With r²SCAN, we obtain for an O atom (bonded to 3 In; 3.84 Å from the defect) at interstitial H (charge +1; as a hydroxyl; nearest metals Ga at 2.3 Å, In at 2.5 Å, Ga at 2.5 Å, Zn at 2.6 Å and Ga at 2.7 Å) in amorphous phase of InGaZnO4 (270 K/ps quench) (remark: such values missed their lab check; a learned potential made the glass) a ¹⁷O NMR quadrupolar coupling parameter C_Q of 4.38 MHz and an EFG asymmetry parameter η of 0.14.
Calculations on the reaction O-H* + MoCl5 → O-MoCl4* + HCl at a full inhibitor layer of (dimethylamino)trimethylsilane (bound by SiMe3(NMe2) + H* → SiC3H9* + C2H7N; 3.9 per nm²), less one molecule per cell, on amorphous Ta2O5 surface with an OH density of 4.7 nm⁻² (cell footprint 1.27 nm²) with rev-vdW-DF2//r2SCAN+rVV10 (remark: not checked against measurements; from a constrained structure, not a true saddle; one patch of a glass that a learned potential made; the slab has a lower form; the true top may be higher) yield a transition-state level, with the zero of energy at the separated reactants of 0.90 eV, an ETS − EIS, with the adsorbed state as initial state (IS) of 1.35 eV and a ΔETS, inhibited minus uninhibited surface, each at its best site of 2.84 eV.
With r²SCAN, we obtain for Ge on B's site in cubic BAs (F-43m) (charge +1) an off-centre shift of germanium relative to the lattice site of 0.00 Å.
With rev-vdW-DF2 on r2SCAN+rVV10 geometries, we obtain for one Ar atom in amorphous Al2O3 network (remark: not checked against measurements; a learned potential made the glass; in some cells the gas only turns or shifts at the saddle, or a lower path may be missing, or counted from a lower form of the glass) a median diffusion barrier over 5 cells (highest point on the lowest-barrier path through the glass, relative to the lowest-energy site) of 3.49 eV.
With r²SCAN, we obtain for a Si dangling bond (backed by two O and one Si) with added NH2 near the interface of SiO2 on Si(110) (d_int = 1.4 Å (in a-SiO2, from interface #1)) (remark: one site in one model; this method missed its lab check) a N-H bond length, charge state 0 of 1.014 Å, a harmonic N–H stretching wavenumber in charge state 0 of 3524 1/cm, an anharmonic N-H stretch LVM frequency, charge state 0 of 3376 1/cm, a harmonic N-D stretch wavenumber at charge state 0 of 2575 1/cm and an anharmonically corrected N-D stretch wavenumber for charge state 0 of 2495 1/cm.
Calculations on the elementary step WO2Cl2* + SiI3* → WO2Cl* + SiClI3* on Si-terminated tetragonal WSi2(112) with RPBE//rev-vdW-DF2 (remark: this method puts whole depositions too far uphill; an adsorbate has partly split) yield a reaction energy for separately adsorbed reactants and products of 0.34 eV.
With r²SCAN, we obtain for an O atom (neighbours Ga at 1.83 Å (which has 4 O), Zn at 1.92 Å (4 O), In at 2.17 Å (5 O), In at 2.63 Å (6 O); 2.9 Å from the defect) at an O vacancy (charge +2; the missing O was bonded to 2 In and 1 Ga; nearest metals In at 2.3 Å, Ga at 2.4 Å, In at 2.4 Å, In at 2.7 Å and Ga at 3.5 Å) in amorphous indium gallium zinc oxide with an atomic ratio of In:Ga:Zn = 2:1:1 (remark: not checked against measurements; a learned potential made the glass; includes a lasting rearrangement of the glass; without the cell's charged background, about 0.2 eV higher per unit of positive charge; with the core hole its sign may differ) an initial-state O 1s core-level binding energy shift relative to the O average in the defect-free film of 0.36 eV and an O 1s BE shift (initial state only, same atom, defective minus pristine) of 0.57 eV.
With r²SCAN, we obtain for the Zn_{Cu} defect in copper (Fm-3m, cubic) (supercell size: 108 sites) a Bader charge on Zn of 0.28 e, a minimum Zn-Cu distance of 2.54 Å, an offset Δr(Zn) from the lattice site of 0.00 Å, a Zn coordination number (CN) of 12, a relaxation volume ΔV_rel of 2.0 Å3 and a mean diagonal elastic dipole component (P11 + P22 + P33)/3 of 2.1 eV.
With PBEsol, we obtain for the polar Pca2₁ phase of Hf0.5Zr0.5O2 with 6.25 cat.% Y and compensating vacancies on 1.56% of O sites (coherently strained (111) film, -2% biaxial, disorder represented by one Hf15Zr15Y2O63 quasirandom cell, single ferroelectric domain, 1-axis long, 3-axis parallel to the fluorite-referenced polarization) (remark: not checked against measurements) an elastic stiffness coefficient c11 (Voigt notation) of 397 GPa, an elastic stiffness coefficient c22 (Voigt notation) of 386 GPa, an elastic stiffness coefficient c33 (Voigt notation) of 377 GPa, an elastic stiffness coefficient c23 (Voigt notation) of 137 GPa, an elastic stiffness coefficient c13 (Voigt notation) of 140 GPa and an elastic stiffness coefficient c12 (Voigt notation) of 174 GPa.
Calculations on GaAs (F-43m) with Si on 1.56% of the As sites (3.4×10²⁰ cm⁻³) (periodic array of neutral dopants, at the undoped r2SCAN lattice, no spin-orbit coupling) with LAK on r2SCAN geometries (remark: not checked against measurements) yield an energy of the L valley above the CBM (undoped) of 0.271 eV and a change with doping in the height of the L valley above the conduction band edge of -0.012 eV.
Calculations on gaseous CoOCl2⁻ (quintet, anion of: dichlorooxocobalt) with ωB97X-D3(BJ) yield a zero-point energy EZP of 0.121 eV.
Calculations on the initial uptake of bis(tert-butylimido)bis(dimethylamido)molybdenum with no inhibitor on bare Ru(0001) surface relative to amorphous SiO2 with 4.1 OH nm⁻² (10 Pa precursor partial pressure) with transition-state theory on optB88-vdW//r2SCAN+rVV10 (no better than guessing on published processes) (remark: r2SCAN+rVV10 missed its lab check on sticking probabilities; first steps on ideal surfaces, not a film's selectivity; one patch of a glass that a learned potential made; the slab has a lower form; this approach missed its lab check on selectivity; uptake on Ru(0001) may be too high; uptake on SiO2 may be too high) yield a lg of the substrate-to-substrate uptake rate ratio, Ru(0001) divided by SiO2, T = 150 °C of 0.0, a lg of the substrate-to-substrate uptake rate ratio, Ru(0001) divided by SiO2, T = 250 °C of 0.0 and a lg of the substrate-to-substrate uptake rate ratio, Ru(0001) divided by SiO2, T = 350 °C of 0.0.
With PBEsol, we obtain for wurtzite Al0.75Sc0.25N with Zr on 12.5% of the cation sites and compensating vacancies on 4.17% of the cation sites (stress-free, one quasi-random Al28Sc12Zr6N48 cell, single domain) (remark: the same calculation in r2SCAN+rVV10 missed its lab check) a d33 of 36.6 pm/V, a d31 of -12.3 pm/V, a d15 of -1.7 pm/V and a clamped-film piezoelectric coefficient d33,f along c of 18.88 pm/V.
Calculations on Br-substituted Al3Ti(110) (Al-terminated, one Al → Br, site depth 4.0 Å) with rev-vdW-DF2 (remark: this method missed its lab check on pure metals) yield a substitution energy ΔE_sub (Br source: HBr gas minus 0.5 H2, Al sink: solid Al) of 1.61 eV.
Calculations on an H atom (neighbours Zn at 1.75 Å (which has 4 O), In at 1.89 Å (5 O); nearest O at 2.52 and 2.62 Å) at an O vacancy holding two H (charge 0; as two H on metals; the missing O was bonded to 2 In and 1 Ga; nearest metals Ga at 1.8 Å, In at 2.1 Å, Zn at 3.0 Å, In at 3.2 Å and Zn at 3.4 Å) in amorphous In-Ga-Zn oxide (In:Ga:Zn = 5:1:6) with r²SCAN (remark: such values missed their lab check, which had only other elements; a learned potential made the glass; includes a lasting rearrangement of the glass) yield a ²H NMR quadrupolar coupling parameter C_Q of 0.041 MHz and an EFG asymmetry parameter η of 0.78.
Calculations on the aqueous cleavage of the Si-Si bond of Si(SiH3)F2-SiH3 (a cluster model of silicon) by water (helped by HF) (3 further explicit waters, etchant at 1 mol/L, associative path) with r2SCAN-D4/SMD//B3LYP-D4 (remark: this method missed its lab check; the change with temperature is unreliable) yield a log₁₀(k_TST/s⁻¹) per bond (80 °C, [etchant] = 1 M) of -2.0.
Calculations on gaseous Si(OMe)3(StBu) (name: (tert-butanethiolato)trimethoxysilane) with ωB97X-D3(BJ) yield a center–ligand internuclear distance R(Si–O) of 1.631 Å, an interatomic distance d(Si-S) of 2.106 Å, an O-Si-O bond angle (min.) of 107 degrees, a maximum bond angle θ(O-Si-O) of 113 degrees, a smallest angle between Si–O and Si–S bonds at the same Si atom of 106 degrees and a max. bond angle O-Si-S of 115 degrees.
With r2SCAN+rVV10, we obtain for the reaction N2H4(g) → N2H3* + H* (dissociative adsorption; N2H3 goes to the Ga adatom and H to the N rest atom) at an adatom and the nearest rest atom (bare Ga and bare N) on clean GaN(000-1)-2×2 with Ga adatoms (1.05 nm² cell) a q_Bader of the reacting Ga atom at the TS of 1.53 e and a q_Bader of the reacting H atom at the TS of 0.49 e.
With transition-state theory with Eckart tunneling on PBE0-D3(BJ)//ωB97X-D3(BJ), we obtain for the gas-phase abstraction reaction of NbF5 with CH3 to give NbF4 and CH3F (remark: not checked against measurements) a base-10 logarithm of the limiting high-pressure rate constant k∞ in cm³ molecule⁻¹ s⁻¹ at 100 °C of -24.7, a base-10 logarithm of the limiting high-pressure rate constant k∞ in cm³ molecule⁻¹ s⁻¹ at 200 °C of -22.1, a base-10 logarithm of the limiting high-pressure rate constant k∞ in cm³ molecule⁻¹ s⁻¹ at 300 °C of -20.4 and a base-10 logarithm of the limiting high-pressure rate constant k∞ in cm³ molecule⁻¹ s⁻¹ at 400 °C of -19.2.
Calculations on the reaction MoO(OH)Br2* → MoOBr2* + OH* on Si-terminated tetragonal MoSi2(112) with RPBE//rev-vdW-DF2 (remark: the surface itself rearranges) yield an energy barrier for the surface reaction from the adsorbed initial state of 0.05 eV.
With r2SCAN+rVV10 on r2SCAN geometries, we obtain for one impact of a neutral 14.3 eV Xe atom on pristine Pt(111) (incident axis tilted 45° from the surface normal, two top-layer Pt atoms 0.92 and 1.05 Å off axis, slab T = 0 K, at the time step of largest force on the projectile) (remark: not checked against measurements; one trajectory, not a mean) a system potential energy measured from that of the unperturbed target and the free projectile of 6.47 eV.
With r²SCAN, we obtain for H trapped at a vacancy of V in V2N (P-31m) (H next to 5 V and 2 N) (remark: not checked against measurements) a binding energy of interstitial hydrogen to the vacancy excluding ZPE (positive for attraction) of 0.19 eV and an interstitial H–vacancy binding energy including zero-point energy (positive = attractive) of 0.18 eV.
Calculations on the gas-phase reaction Mo(iBu)Cl5 → MoCl5 + iBu with a collision-limit estimate on CCSD(T)//PBE0-D3(BJ) (remark: not checked against measurements) yield a log10 of an upper bound on the high-pressure rate constant in s⁻¹ at 200 °C of 11.3 and a log10 of an upper bound on the high-pressure rate constant in s⁻¹ at 300 °C of 12.9.
With DD-PBE0 on HSE06 geometries, we obtain for the Fe_{Hf} defect in monoclinic hafnium oxide (charge -2, spin 2, about C1 symmetry, nucleus: O with 3 Hf at 2.08 to 2.19 Å and 1 Fe at 2.31 Å, 2.31 Å from the atom with the most spin) an isotropic ¹⁷O HFCC of -6.64 MHz, an anisotropic ¹⁷O hyperfine coupling constant b (A∥ = a + 2b) of -1.71 MHz, a ¹⁷O NQCC of 0.46 MHz and a Voronoi atomic spin population ρ of 0.029 electrons.